- amorphous InZnO_x (In/Zn = 2/1), O atom (bonded to 3 In and 1 Zn; 2.66 Å from the defect) at interstitial H (charge +1; as a hydroxyl; nearest metals Zn at 2.3 Å, In at 2.6 Å, In at 2.7 Å, In at 2.7 Å and In at 2.8 Å): LAK on r2SCAN geometries (remark: such values missed their lab check; a learned potential made the glass; the structure isn't a minimum in HSE06) ¹⁷O QCC (C_Q) 1.94 MHz
- amorphous In-Ga-Zn oxide (In:Ga:Zn = 3:2:1), O atom (bonded to 2 In and 1 Ga; 3.86 Å from the defect) at an O vacancy (charge +2; the missing O was bonded to 1 In and 2 Ga; nearest metals Ga at 1.9 Å, Ga at 2.1 Å, In at 2.1 Å, In at 3.3 Å and Ga at 3.5 Å): HSE06 on r2SCAN geometries (remark: such values missed their lab check; a learned potential made the glass; includes a lasting rearrangement of the glass; the sign means little, as η is near 1) ¹⁷O QCC (C_Q) 5.79 MHz